According to SOGGA11, Rh2PtCu3 (Amm2) (+4.5% shear strain between [100] and [010]) has a DOS near E<sub>F</sub> (about ±0.2 eV) of 1.265 states/eV per atom, an elastic strain energy of 8.029 meV/atom and a shear stress of 4.223 GPa.
According to r2SCAN meta-GGA, SrMgIn<sub>4</sub>Pd<sub>2</sub> (Immm) has a mean atomic volume of 23 Å^3/atom.
At the PET-OMAD-S (machine-learned potential) level, MgMoO<sub>4</sub> (Cmcm) (remark: without LO-TO splitting) shows a highest Γ-point phonon frequency of 945 cm^-1.
At the optB88-vdW level, Y2ZnSb4 (P-4m2) shows a mean atomic volume of 27 Å^3/atom.
According to r2SCAN meta-GGA, Cu<sub>2</sub>HfP<sub>2</sub> (P-3m1) (at a pressure of 2 GPa) (remark: without LO-TO splitting) has a highest Γ-point phonon frequency of 367 cm^-1.
According to r2SCAN meta-GGA, NbCo<sub>3</sub>Al<sub>2</sub> (P4/mmm) (at a pressure of 10 GPa) (remark: without LO-TO splitting) has a highest Γ-point phonon frequency of 426 cm^-1.
According to PBEsol+DMFT, Co<sub>4</sub>N (Pm-3m) (+1% axial strain in the [111] direction) has a calculated electronic band gap of 0.0 eV.
At the DFT-LDA level, Sr<sub>3</sub>Ta<sub>2</sub>O<sub>8</sub> (R-3m) shows a heat of formation of -3.5 eV per atom.
At the PET-OMat-S (machine-learned potential) level, Ga<sub>5</sub>N<sub>3</sub>Sb<sub>2</sub> (R3m) shows a mean atomic volume of 18 Å^3/atom.
At the DFT (PBEsol) level, MgLa2 (Cmcm) (-0.5% biaxial strain in the (001) plane) shows a calculated electronic band gap of 0.0 eV.
At the r2SCAN meta-GGA level, ordered Ba<sub>0.5</sub>Sr<sub>0.5</sub>Te (R3m) shows a mean atomic volume of 41 Å^3/atom.
According to DFT (PBEsol), Cs<sub>4</sub>RbAgO<sub>2</sub>Te (P4/mmm) has a mean atomic volume of 37 Å^3/atom.